DFT results

We ran RPBE on Al diffusion along the Σ5 (001) twist grain boundary in fcc Cu (remark: the same calculation in r2SCAN missed its lab check) and found that its Al_Cu–V_Cu pair migration barrier along [310] is 0.32 eV.